At the r2SCAN + SOC level, Sr$_{2}$CaUN$_{4}$ (No. 10) shows a magnitude of the valence-band spin splitting of 0.00 meV, a valence-band spin-splitting coefficient α of 0.00 eV Å, an energy separation of the spin-split conduction bands of 0.00 meV and a spin-splitting strength α in the conduction band of 0.00 eV Å.
At the r2SCAN meta-GGA level, Sc$_{4}$Ge$_{2}$Sb (No. 122) shows a principal component of the electric field gradient at the scandium site of 0.62 ×10²¹ V/m², a Sc quadrupolar asymmetry parameter η$_{Q}$ of 0.30, an abs(C$_{Q}$) for Sc of 3.29 MHz, a highest nuclear quadrupole resonance frequency of scandium of 0.699 MHz, a principal component of the electric field gradient at the germanium site of 5.61 ×10²¹ V/m² and a Ge quadrupolar asymmetry parameter η$_{Q}$ of 0.99.
At the r2SCAN+rVV10 level, C$_{8}$H$_{7}$KO$_{2}$S (No. 14) shows an elastic constant C$_{46}$ of -1.5 GPa.
According to r2SCAN meta-GGA, Tb$_{3}$YN$_{4}$ (No. 65) has a nearest-neighbour bond length d(Tb–N) of 2.46 Å and a nearest-neighbour bond length d(Y–N) of 2.46 Å.